Task: estimate the harmonic transition-state theory on rev-vdW-DF2 result for the reaction Mo(C6H6)(CO)3* + O* → Mo(cyclo[CCHCHCHCHCH])(CO)3* + OH* on Mo(110) precovered with 9.1 O per nm² (A = 1.75 nm²) (remark: this method missed its lab check on clean surfaces' barriers; the barrier may be far too high, as the path may not begin at the reactant's lowest pose; may be too fast, as any rise to the separated fragments isn't counted).
Answer: 200 °C forward rate constant per site at unit coverages, log10(k/s⁻¹) -15.5, 300 °C forward rate constant per site at unit coverages, log10(k/s⁻¹) -10.4 and 400 °C forward rate constant per site at unit coverages, log10(k/s⁻¹) -6.8

Task: estimate the CCSD(T)//ωB97X-D3(BJ) result for the vapor-phase ligand metathesis of TaH3Br2 with SiH4 giving TaH4Br and SiH3Br (remark: not checked against measurements; the saddle lies below the separated products; its basis overbinds saddles with such heavy atoms, so the barrier is probably too low).
Answer: enthalpy barrier at 298 K with respect to the free reactants on the singlet potential energy surface 67.2 kJ mol⁻¹

Task: estimate the r2SCAN result for a Zn atom (bonded to 4 O; 3.04 Å from the defect) at interstitial H (charge -1; as H on metal; nearest metals In at 2.0 Å, In at 2.0 Å, Zn at 2.6 Å, Zn at 3.0 Å and Ga at 3.2 Å) in amorphous In-Ga-Zn oxide (In:Ga:Zn = 5:1:3) (remark: such values missed their lab check; a learned potential made the glass; usually not the lowest form at this charge).
Answer: QCC C_Q for Zn-67 -16.1 MHz and EFG tensor asymmetry 0.74

Q: What does r2SCAN give for an extra Ir atom in hydrogenated amorphous silicon carbonitride (SiCN:H) with 21% H (charge -1, mean over cells' lowest sites) (remark: this method missed its lab check; the glass is a bond-switching model; the guest binds to a flaw of the glass in some cells)?
A: The nearest-neighbor distance of Ir is 1.85 Å.

Task: estimate the LDA on r2SCAN+rVV10 geometries result for a self-supporting (010)-cut sheet of orthorhombic HfO2 (polar space group Pmn2_1, No. 31) made up of 6 layers of cations (Miller indices referred to a 3.4 × 5.1 × 3.8 Å cell, 2 H2O adsorbed per 26 Å² surface cell on each side) (remark: not checked against measurements; sensitive to the arrangement of H).
Answer: magnitude of the vacuum-level offset between the two faces 0.01 eV

Task: estimate the PBEsol result for monoclinic P21/c ZrO2 with 12.5% cation-site Sc doping and 3.12% of O sites vacant for charge compensation (ε_xx = ε_yy = +2% referred to the polar phase's (001) plane, this phase's own lowest-energy orientation, one SQS realization, Zr28Sc4O62) (remark: not checked against measurements).
Answer: smallest of the three pseudocubic lattice parameters 5.154 Å, median of the three pseudocubic lattice parameters 5.154 Å and max(a_pc, b_pc, c_pc) 5.323 Å

Task: estimate the rev-vdW-DF2 result for the reaction 1/2 AlH3(N(CH3)3)(g) + 1/2 [Cu(Me-amd)]2(g) → Cu(s) + 1/2 AlH2(Me-amd)(g) + 1/2 HMe-amd(g) + 1/2 N(CH3)3(g) (HMe-amd: N,N'-dimethylacetamidine, Me-amd: N,N'-dimethylacetamidinate) (remark: this method missed its lab check, putting depositions too far uphill).
Answer: electronic reaction energy ΔE_r -0.90 eV, Gibbs free energy of reaction at 200 °C and 1 bar partial pressure of each gas -1.36 eV, Gibbs free energy of reaction at 300 °C and 1 bar partial pressure of each gas -1.46 eV and Gibbs free energy of reaction at 400 °C and 1 bar partial pressure of each gas -1.56 eV

Task: estimate the HSE06 ΔSCF on r2SCAN+rVV10 geometries result for a C atom (bonded to 3 H and N; C-N 1.44 Å; one of 2 alike) of intact adsorbed Ti(NMe2)4 on bare (0001) β-Si3N4 (adsorbed at a surface density of 0.67 × 10¹⁴ per cm²) (remark: not checked against measurements; the surface is metastable, as it has a lower form; at best metastable, as a reacted form is lower).
Answer: core-level C 1s binding-energy shift relative to C bonded to 3 H and N in gaseous Ti(NMe2)4, a mean over 8 such atoms 1.85 eV

Task: estimate the r2SCAN+rVV10 result for the reaction Si-H + NH3 → Si-NH2 + H2 of one molecule with one Si-H bond in silicon-rich hydrogenated amorphous silicon nitride (SiN:H) with 13% H (modelled as Si52N56H16) (at one 1.49 Å bond picked for a low transition state, with the attacked Si bonded to 2 H and 2 N, and the leaving H to 1 Si, with the molecule beside it, before it reacts) (remark: the glass is a bond-switching model).
Answer: d(Si–H) between the attacked and leaving atoms 1.47 Å, internuclear distance r between the attacked silicon and the nitrogen of the attacking molecule 3.32 Å, distance d(N–H) between the molecule's N and the H being transferred 1.02 Å and interatomic distance from the departing H to the transferring H 2.93 Å

Q: What does RPBE on r2SCAN geometries give for Ca substituting for Al in Ru2Al3 (I4/mmm) (lowest of the nonequivalent sites, elemental-reference or zero-vacancy-energy bounds for the rich limits, equilibrium with other compounds disregarded) (remark: not checked against measurements)?
A: The solution energy of Ca under Ru-rich conditions, relative to bulk Ca is 1.78 eV and the solution energy of Ca under Al-rich conditions, relative to bulk Ca is 2.90 eV.

Task: estimate the HSE06 on r2SCAN geometries result for an In atom (bonded to 5 O; 3.89 Å from the defect) at an O vacancy (charge +2; the missing O was bonded to 3 In; nearest metals In at 2.3 Å, In at 2.5 Å, In at 3.2 Å, In at 3.6 Å and In at 3.7 Å) in a-InZnO (In:Zn = 5:1) (remark: such values missed their lab check, which had only other elements; a learned potential made the glass; includes a lasting rearrangement of the glass).
Answer: C_Q (e²qQ/h) of ¹¹⁵In 208 MHz

Task: estimate the binary-encounter-Bethe (BEB) theory on G0W0 levels//ωB97X-D3(BJ) result for gaseous SiClI (name: chloroiodosilylene) (remark: not checked against measurements).
Answer: Maxwellian electron-impact ionization rate coefficient at T_e = 2 eV 5.8e-16 m³/s, Maxwellian electron-impact ionization rate coefficient at T_e = 3 eV 4.3e-15 m³/s, Maxwellian electron-impact ionization rate coefficient at T_e = 5 eV 2.4e-14 m³/s and Maxwellian electron-impact ionization rate coefficient at T_e = 10 eV 1.1e-13 m³/s

Q: What does r2SCAN give for In hopping between interstitial positions in molybdenum hemicarbide (Mo2C) (Pbcn) (cell edges ordered a < c < b)?
A: The net atomic charge of In from Bader analysis, lowest-energy state is 0.13 e, the μ(In) in the lowest-energy state is 0 μ_B, the ΔV_rel (ground state) is 20.1 Å³, the shortest In-Mo distance in the lowest-energy state is 2.52 Å and the shortest In-C distance in the lowest-energy state is 2.59 Å.

Task: estimate the r2SCAN result for a Zn atom (bonded to 4 O; 3.09 Å from the defect) at an O vacancy (charge 0; the missing O was bonded to 3 In; nearest metals In at 1.9 Å, In at 2.0 Å, In at 2.5 Å, Zn at 3.0 Å and Zn at 3.1 Å) in a-InZnO (In:Zn = 2:1) (remark: such values missed their lab check; a learned potential made the glass).
Answer: QCC C_Q for Zn-67 26.4 MHz and EFG tensor asymmetry 0.38

Q: What does transition-state theory on r2SCAN+rVV10 give for the reaction O-H* + O-VO(OiPr)2* → (O)2VO(OiPr)* + iPrOH (later ligand exchange; following O-H* + VO(OiPr)3 → O-VO(OiPr)2* + iPrOH; the grafted V is bonded to one O of the surface) on amorphous SiO2 with 4.1 OH per nm² (1.45 nm² cell) (remark: this method missed its lab check on barriers; one patch of a glass that a learned potential made; the products lie above the transition state)?
A: The log10 of the rate constant in s⁻¹ at 100 °C is 5.4, the log10 of the rate constant in s⁻¹ at 200 °C is 6.8, the log10 of the rate constant in s⁻¹ at 300 °C is 7.7 and the log10 of the rate constant in s⁻¹ at 400 °C is 8.3.

Q: What does ωB97M-V//r2SCAN+rVV10 give for the reaction Sc* + 3 F* + 2 CH3COOH(g) → Sc vacancy + ScF(CH3COO)2(g) + 2 HF(g) at a top Sc atom (originally bonded to 5 F) on ScF3(100) at its fivefold site (cell area 1.62 nm²) (remark: r2SCAN+rVV10 missed its lab check on which materials etch; includes a rearrangement of the surface; the vacancy's form may be peculiar to r2SCAN+rVV10)?
A: The overall reaction energy, normalised to the number of atoms removed is 4.83 eV.

Q: What does ωB97X-D3(BJ) give for an intermediate of the gas-phase ligand exchange Rh(EtCp)(chd) + AlCl3 → Rh(chd)Cl + Al(EtCp)Cl2 (singlet, with both the old and the new bonds; chd: 1,3-cyclohexadiene)?
A: The Rh-C internuclear distance for the bond broken in going from reactants to products is 2.40 Å, the rhodium-carbon bond order from Mayer analysis for the bond that the reaction breaks is 0.68, the Al-Cl internuclear distance for the bond broken in going from reactants to products is 2.18 Å, the aluminum-chlorine bond order from Mayer analysis for the bond that the reaction breaks is 0.81, the separation of the rhodium and chlorine atoms between which the reaction forms a bond is 2.52 Å and the bond order (Mayer) of the Rh–Cl bond formed on going from reactants to products is 0.41.

Task: estimate the r2SCAN on HSE06 geometries result for a substitutional Mg atom neighboring a substitutional B atom in cubic diamond (carbon) (q = +1, S = 1, approx. C3v) (remark: such values missed their lab check; not corrected for spin contamination).
Answer: D_SS 2241 MHz and absolute value of the rhombic ZFS parameter E (spin-spin part) 0.00 MHz

Q: What does r2SCAN give for an O atom (bonded to 3 Ga; to 4 Ga without the defect; 2.36 Å from the defect) at interstitial H (charge -1; as a hydroxyl; nearest metals Ga at 2.3 Å, Ga at 2.3 Å, Ga at 2.4 Å, Ga at 2.5 Å and Ga at 2.9 Å) in amorphous form of Ga2O3 (remark: such values missed their lab check; a learned potential made the glass; metals trap two of the electrons; includes a lasting rearrangement of the glass)?
A: The ¹⁷O C_Q is 4.26 MHz and the EFG tensor asymmetry is 0.24.

Task: estimate the r2SCAN result for cleavage fracture on (111) planes in lithium fluoride (LiF) (Fm-3m) (cleaved along a stepped path, lateral cell parameters 5.64 Å, 5.64 Å and 60°) (remark: not checked against measurements; a lower structure may be missing; may depend on the slab's thickness).
Answer: Griffith work of fracture after relaxation (both fracture surfaces together, lowest-energy structure identified by r2SCAN) 1.954 J m⁻²

Q: What does r2SCAN+rVV10//rev-vdW-DF2 give for the reaction Al(CH3)2Cl* → Al(CH3)Cl* + CH3* on Al-terminated RuAl(100) precovered with 1.9 PF3 per nm² (1.07 nm² cell) (remark: the same calculation in rev-vdW-DF2 missed its lab check on clean surfaces' barriers; an adsorbed state may be short-lived; the surface itself rearranges)?
A: The transition-state energy relative to the adsorbed reactant is 0.86 eV.

Q: What does rev-vdW-DF2 give for atomic B on the W(110) surface (1.8 B atoms/nm², most stable site)?
A: The vertical position of B above the clean surface's outermost atoms is 1.26 Å, the nearest B–W separation is 2.10 Å and the q_Bader(B) is -0.67 e.

Task: estimate the optB88-vdW//rev-vdW-DF2 result for the reaction AlI2* + CuCl* → AlClI2* + Cu* on Al/Cu-terminated θ-CuAl2(101) (remark: the same calculation in rev-vdW-DF2 missed its lab check; the saddle is only one stage's, and another may be higher; DFT didn't follow the whole path).
Answer: energy barrier measured from the isolated adsorbed reactants 0.01 eV

Q: What does rev-vdW-DF2 give for the dissociation step *Hf(HI)NI3 → *HfNI3 + *HI on the (100) facet of HfN terminated by both Hf and N (remark: this method missed its lab check; freeing the products takes more than this barrier; only an estimate, as no saddle converged; a reactant or product has no intact minimum)?
A: The transition-state energy relative to the adsorbed reactant is 0.28 eV.